First-principles data

We ran ωB97M-V//ωB97X-D3(BJ) on the gas-phase dissociative ionization e⁻ + Ti(MeCp)H3 → TiH3⁺ (rearranged) + MeCp + 2 e⁻ (remark: not checked against measurements; unsure, as CCSD(T) disagrees) and found that its 0 K thermochemical limit for the reaction is 10.85 eV.
We ran r2SCAN on HSE06 geometries on Al on Ge's site next to Al on Ge's site in rutile GeO2 (space group P42/mnm) (charge 0, spin 1, about Cs symmetry, nucleus: O with 2 Ge at 1.85 to 1.89 Å and 1 Al at 1.89 Å, 2.67 Å from the atom with the most spin, mean of 2 alike) (remark: in a test radical the isotropic part was over 25% off the all-electron value) and found that its ¹⁷O Fermi contact term is -2.77 MHz and its ¹⁷O anisotropic hfi parameter (A∥ − a)/2 is -3.60 MHz.
We ran harmonic transition-state theory on rev-vdW-DF2 on the SiH₃N(CH₃)₂* → SiH₂N(CH₃)₂* + H* step on Ni/Si-terminated NiSi(111) carrying 1.9 preadsorbed N,N'-dimethylacetamidinate (Me-amd) ligands per nm² (1.54 nm² cell, Me-amd: N,N'-dimethylacetamidinate) (remark: this method missed its lab check on clean surfaces' barriers; the layer rearranges into a higher form than its reference, and a lower one may exist; an adsorbed state may be short-lived; the search may have missed a lower arrangement of the layer; may be too fast, as any rise to the separated fragments isn't counted) and found that its log10 of the forward rate constant in s⁻¹ at 200 °C is 9.9, its log10 of the forward rate constant in s⁻¹ at 300 °C is 10.5 and its log10 of the forward rate constant in s⁻¹ at 400 °C is 10.9.
When the wet-etch step in which aqueous HF₂⁻ breaks the Ge-O bond of the GeO₂ cluster model Ge(OH)F₂-OGe(OH)₃ (explicit solvation by 3 further H2O, 1 mol dm⁻³ etchant, associative mechanism as an alternative to the lowest route found) is calculated with r2SCAN-D4/SMD//B3LYP-D4 (remark: this method missed its lab check), the overall free-energy barrier ΔG‡ (25 °C, largest climb from the reactants or any earlier minimum) is 40.9 kJ/mol.
When a Ga vacancy near the interface of SiO2 on the polar faces of GaN (1.2 Å into the GaN from interface 2, the N face, (000-1), of GaN against SiO2, at a site bonded to 4 N) is calculated with HISS (remark: one site in one model; includes a wider rearrangement of the stack; not converged with the cell's size; the same calculation in HSE06 missed its lab check), the U_eff (q = +3) is 1.43 eV, the U_eff (q = +2) is 0.75 eV and the U_eff (q = +1) is -0.17 eV.
We ran r2SCAN ΔSCF on r2SCAN+rVV10 geometries on a C atom (in C14H17Ru; bonded to H, 2 C and Ru; one of 4 alike) of reacted Ru(EtCp)2 (split into C14H17Ru (on Ta) and H (on Ta)) on clean Ta(110) (0.81 nm⁻² coverage) (remark: not checked against measurements; other products may be lower) and found that its initial-state part of the C 1s shift (relative to C bonded to H, 2 C and Ru in gaseous Ru(EtCp)2, a mean over 8 such atoms, after adding the adsorbate-free surface's work function) is 1.76 eV.
When the reactant complex of the gas-phase ligand exchange Nb(CH3)3Cl2 + Zn(C2H5)2 → Nb(C2H5)(CH3)3Cl + Zn(C2H5)Cl (singlet) is calculated with PW6B95-D3(BJ)//ωB97X-D3(BJ) (remark: not checked against measurements), the ΔH(298 K) relative to separated reactants is -24.7 kJ/mol.
When the reaction O-InMe2* + H2O2 → O-InMe(OMe)* + H2O (oxidant's insertion; following O-H* + InMe3 → O-InMe2* + CH4; the grafted In is bonded to one O and one OH of the surface) on α-cristobalite SiO₂(101) with a single-silanol surface concentration of 4.9 × 10¹⁴ cm⁻² (simulation cell of area 1.63 nm²) is calculated with HSE06-D3(BJ)//r2SCAN+rVV10 with a ωB97M-V cluster correction (remark: not checked against measurements; a higher saddle may lie on the way; other bonds change too), the barrier height ΔE‡ referenced to the adsorbed reactant state is 1.58 eV, the saddle-point energy relative to the reactant asymptote is 0.72 eV and the E_a,rev from an intermediate is 5.07 eV.